DFT results

Within GAM, Cs2S in Fm-3m is found to have a theoretical lowest direct bandgap of 2.037 eV.

Within DFT (r2SCAN), Sc2Se3 in Immm (+0.5% uniaxial strain along [010]) is found to have a wavenumber of the lowest-lying optical phonon at the Brillouin zone centre (negative if imaginary) of 77.00 cm-1.